## monoclinic Al7BN8 [Cm], Ba_B, chemically ordered alloy
r²SCAN results
remark: this charge state isn't settled
d_NN(Ba–N) at q = +2: 2.41 angstrom
off-centre displacement of the Ba atom at charge +2: 0.12 angstrom
d_NN(Ba–N) at q = 0: 2.42 angstrom
off-centre displacement of the Ba atom at charge 0: 0.08 angstrom
d_NN(Ba–N) at q = -1: 2.46 angstrom
off-centre displacement of the Ba atom at charge -1: 0.06 angstrom